First-principles data

Q: What does LDA on r2SCAN+rVV10 geometries give for a free-standing (112) film of 6 cation layers cut from anatase (I41/amd) TiO2 (with 3 HF taken up on each face per 29 Å² cell) (remark: not checked against measurements; these methods wrongly put other TiO2 phases below rutile)?
A: The energy above the bulk rutile polymorph (P42/mnm) plus free HF at 0 K is -430.9 meV per cation and the bulk energy of the corresponding polymorph with respect to rutile (P42/mnm) is -35.8 meV per cation.